DFT results

[BEEF-vdW] Rh3Ce (space group Pm-3m, No. 221): formation energy = -0.6 eV/atom